We ran DFT-r2SCAN on BiZrSr2O6 (P21/c, No. 14) (+1.5% axial strain in the [010] direction) and found that its lattice parameter a is 5.843 Å, its lattice constant b is 6.090 Å, its length of lattice vector c is 10.19 Å, its calculated density is 6.389 g/cm^3, its average distance from each atom to its closest neighbor is 2.197 Å and its minimum distance from Sr to its nearest neighbors is 2.507 Å. When SnMgCs2Se4 (I-42m, No. 121) is calculated with DFT-HSE06, the CBM effective mass is 0.33 m0. We ran PET-OMat-S (machine-learned potential) on AuRu2Co (P4/mmm, No. 123) and found that its G_Hill is 79.98 GPa, its Hill-averaged Young's modulus is 213.1 GPa, its stiffness matrix element C11 is 328.6 GPa, its stiffness matrix element C12 is 149.7 GPa, its stiffness matrix element C13 is 176.2 GPa and its stiffness matrix element C33 is 250.3 GPa. When TiW2SiC4 (P3m1, No. 156) is calculated with optB86b-vdW, the ΔHf is 0.20 eV atom⁻¹.